{"formula": "Sc3O", "sg": "P6_322, No. 182", "xc": "r2SCAN, with independent particles", "extinction coefficient k of the film at 365 nm": 1.73, "optical constant n of the film at a wavelength of 365 nm": 1.92}
{"formula": "Sc4As3Se", "sg": "Pm-3m", "xc": "r2SCAN, with independent particles", "extinction coefficient k of the film at 365 nm": 1.92, "optical constant n of the film at a wavelength of 365 nm": 2.96}
{"formula": "LiCaSb", "sg": "Pnma", "xc": "r2SCAN with the gap of HSE06, with independent particles", "extinction coefficient k of the film at 365 nm": 2.41, "optical constant n of the film at a wavelength of 365 nm": 3.69}
{"formula": "CuAlSi2As4", "sg": "I-4, No. 82", "xc": "r2SCAN with the gap of HSE06, with independent particles", "extinction coefficient k of the film at 365 nm": 1.85, "optical constant n of the film at a wavelength of 365 nm": 3.75}
{"formula": "Sc2ZrRu3", "sg": "Cmmm", "xc": "r2SCAN, with independent particles", "extinction coefficient k of the film at 365 nm": 2.55, "optical constant n of the film at a wavelength of 365 nm": 3.79}
{"formula": "AgScTe2", "sg": "P-3m1, No. 164", "xc": "r2SCAN+rVV10 with the gap of HSE06, with independent particles", "extinction coefficient k of the film at 365 nm": 1.57, "optical constant n of the film at a wavelength of 365 nm": 3.50}
{"formula": "NiPtRh2O6", "sg": "R3, No. 146", "xc": "r2SCAN+U with the gap of HSE06, with independent particles", "extinction coefficient k of the film at 365 nm": 0.97, "optical constant n of the film at a wavelength of 365 nm": 4.20}
{"formula": "Sn2TaMoO6", "sg": "Fm-3m, No. 225", "xc": "r2SCAN+U with the gap of HSE06, with independent particles", "extinction coefficient k of the film at 365 nm": 0.84, "optical constant n of the film at a wavelength of 365 nm": 3.10}
{"formula": "Hf5Ge3C", "sg": "P6_3/mcm, No. 193", "xc": "r2SCAN, with independent particles", "extinction coefficient k of the film at 365 nm": 2.61, "optical constant n of the film at a wavelength of 365 nm": 3.02}
{"formula": "BaSbAs", "sg": "Pm, No. 6", "xc": "r2SCAN, with independent particles", "extinction coefficient k of the film at 365 nm": 2.16, "optical constant n of the film at a wavelength of 365 nm": 3.10}
{"formula": "SrRh2Si2", "sg": "I4/mmm, No. 139", "xc": "r2SCAN, with independent particles", "extinction coefficient k of the film at 365 nm": 2.50, "optical constant n of the film at a wavelength of 365 nm": 2.12}
{"formula": "Mo2Os2N", "sg": "R-3m, No. 166", "xc": "r2SCAN, with independent particles", "extinction coefficient k of the film at 365 nm": 4.29, "optical constant n of the film at a wavelength of 365 nm": 4.22}
{"formula": "Mo3N2", "sg": "R-3m, No. 166", "xc": "r2SCAN, with independent particles", "extinction coefficient k of the film at 365 nm": 2.98, "optical constant n of the film at a wavelength of 365 nm": 3.49}
{"formula": "TlPb2LaSnSe5", "sg": "R3m", "xc": "r2SCAN with the gap of HSE06, with independent particles", "extinction coefficient k of the film at 365 nm": 2.81, "optical constant n of the film at a wavelength of 365 nm": 3.90}
{"formula": "Hf2Zr2Os2PdPtSb4", "sg": "C2, No. 5", "xc": "r2SCAN with the gap of HSE06, with independent particles", "extinction coefficient k of the film at 365 nm": 2.77, "optical constant n of the film at a wavelength of 365 nm": 4.09}
{"formula": "W2ReC3", "sg": "P-62c, No. 190", "xc": "r2SCAN, with independent particles", "extinction coefficient k of the film at 365 nm": 2.48, "optical constant n of the film at a wavelength of 365 nm": 4.02}